DFT results

Calculations on rhenium at the aluminum position (Re(Al)) (6-fold site) in Al3Cu2 (P-3m1, trigonal) (site fraction 1/18) with PBEsol yield a mean density of states in a window of roughly ±0.4 eV centred on EF of 0.326 states/eV per atom. Calculations on a neutral Al-on-Pt antisite in CoPt2Al4 (R-3m) (28-atom cell, from the pure elements) with r2SCAN+rVV10 yield a formation energy E_f of 3.62 eV. With HSE06, we obtain for SeSnTe (Pnma, orthorhombic) (remark: doubtful: it includes the strain energy of another functional's geometry) a heat of formation of -0.20 eV/atom. Calculations on L12 NbRh3 with HSE06 (remark: doubtful: it includes the strain energy of another functional's geometry) yield a heat of formation of -0.71 eV/atom. Calculations on InAl5P2Bi3As (P1) with r2SCAN (remark: doubtful: it includes the strain energy of another functional's geometry) yield an alloy formation enthalpy from the Cm parent compounds InAl5P2Bi4 and InAl5P2As4 of 8.760 meV atom⁻¹. Calculations on Cd3MgTe4(0 1 0) (Cm, monoclinic) (slab thickness = 4.6 Å) with HSE06 yield an ionization potential of 6.19 eV. With LDA, we obtain for AgCrSe4Sn (Imma, orthorhombic) (remark: doubtful: it includes the strain energy of another functional's geometry) a heat of formation of -0.29 eV/atom. With PBEsol, we obtain for Al substituting for Sn (site 1 of 2) in Ge3Sn2SiN8 (Pm) (1 in 4) (remark: doubtful) an energy of substitution of -2.46 eV.